Computed values

| Compound | Case | Functional | Remark | Result |
|---|---|---|---|---|
| isolated system of one neutral antimony atom and one neutral gold atom | lowest state identified, atoms colliding head-on, vs. initial relative kinetic energy | scalar-relativistic PBE0 | not checked against measurements | apsis of the collision at 1 eV 1.999 angstrom; apsis of the collision at 3 eV 1.913 angstrom; apsis of the collision at 10 eV 1.745 angstrom; apsis of the collision at 30 eV 1.536 angstrom; apsis of the collision at 100 eV 1.274 angstrom; apsis of the collision at 300 eV 1.022 angstrom |
| AlN | As(N), charge-state-specific ground-state geometry | HSE06 | not checked against measurements | (+1/0) defect level above the top of the valence band 1.27 eV; rate of change with pressure of E_T − E_V for the (+1/0) level 8 meV/GPa; rate of change with pressure of E_C − E_T for the (+1/0) level 36 meV/GPa |
| native tungsten oxide, modeled as amorphous WO3 with 4.1 OH groups per nm², relative to amorphous SiO2 with 4.1 OH groups per nm² | initial uptake of tricarbonyl(trimethylenemethane)ruthenium after the inhibitor butylphosphonic acid (100 Pa; a layer with a one-molecule gap in each cell wherever it stays), 10 Pa precursor partial pressure | transition-state theory on rev-vdW-DF2//r²SCAN+rVV10 (no better than guessing on published processes) | this method missed its lab check on sticking probabilities; first steps on ideal surfaces, not a film's selectivity; one patch of a glass that a learned potential made; the reference surface relaxed to a lower form; the slab has a lower form; this approach missed its lab check on selectivity; uptake on SiO2 may be too high; uptake on oxidised W is rough | log₁₀(r(oxidised W)/r(SiO2)), T = 150 °C 12.6 |
| amorphous indium zinc oxide with an atomic In:Zn ratio of 1:2 | O atom (neighbours Zn at 1.90 Å (which has 4 O), In at 2.06 Å (5 O), In at 2.10 Å (5 O); H at 2.24 Å; 2.24 Å from the defect) at interstitial H (charge 0; as H on metal; nearest metals Zn at 2.2 Å, In at 2.5 Å, In at 2.6 Å, In at 2.9 Å and Zn at 3.0 Å) | LAK on r²SCAN geometries | a learned potential made the glass; the structure isn't a minimum in HSE06; this form is never the stable one in HSE06 | ¹⁷O a_iso -62.7 MHz; oxygen-17 principal hyperfine parameter A of smallest magnitude -47.6 MHz; ¹⁷O hyperfine coupling A_yy (intermediate-magnitude principal value) -48.3 MHz; largest-magnitude ¹⁷O A-tensor principal component -92.3 MHz |
| fluorite-type AuGa2 | no grain boundaries, completely diffuse surface scattering, orientation average | r²SCAN + a Boltzmann size-effect model | not checked against measurements; its bulk resistivity comes from a calculation that missed its lab check | electrical resistivity as a 5 nm thin film at 295 K 20.4 μΩ cm; electrical resistivity as a 10 nm thin film at 295 K 15.4 μΩ cm; electrical resistivity as a 20 nm thin film at 295 K 12.8 μΩ cm; electrical resistivity as a 50 nm thin film at 295 K 11.2 μΩ cm |
| Cl on O's site in amorphous In-Ga-Zn oxide (In:Ga:Zn = 1:3:6) | charge -1, as a chloride ion, with two electrons trapped near it, with Cl bonded to Zn at 2.44 Å, In at 2.60 Å, Zn at 2.66 Å, Ga at 2.67 Å, Zn at 2.82 Å | r2SCAN | a learned potential made the glass; in a larger cell the conduction band may take its electrons | highest harmonic LVM wavenumber of the defect in a rigid host 249 1/cm; net charge on that Cl (Bader partitioning) -0.69 e |
| wurtzite GaN containing 33.3 at.% lanthanum relative to total cations | (0001) film, -3% biaxial strain, one Ga32La16N48 SQS | r²SCAN+rVV10 | - | Q_Bader(Ga), mean 1.59 e; Q_Bader(La), mean 1.83 e; Q_Bader(N), mean -1.67 e |
| β-Si3N4(0001) surface with 6.0 NH2/nm² and 6.0 NH/nm² | reaction N-H* + SiH2(NEt2)2 → N-SiH(NEt2)2* + H2 (first ligand exchange), 1.50 nm² supercell | HSE06-D3(BJ)//r²SCAN+rVV10 | r2SCAN+rVV10 missed its lab check on barriers | barrier height ΔE‡ referenced to the adsorbed reactant state 1.39 eV; relative energy of the TS (separated reactants = 0) 0.63 eV; reverse barrier height measured from the adsorbed product state 1.69 eV; overall barrier height including desorption, max(E_j − E_i) over all states i and later states j 1.39 eV |